Calculations on a 2D form of WMoTe₄ (Pmma, No. 51) (1 monolayer) with DFT (LDA) yield a cleavage energy of 0.4 J/m2.